the earliest transition state on the aqueous H3PO4 reaction path that cleaves the Sn-N bond of the oxidised Sn nitride surface cluster Sn(OH)3-NHSn(OH)3 (3 further explicit waters, etchant at 1 mol/L, a path on which the metal first binds the new group; at this point: Sn-O forms and H transfer) was studied in ωB97M-V/SMD//B3LYP-D4, where its Sn-N WBO (bond to leaving group) equals 0.57, its intrinsic atomic orbital partial charge on the central tin atom equals 1.95 e, its IAO atomic charge on the departing N atom equals -0.95 e and its WBI of the forming Sn–O bond equals 0.08.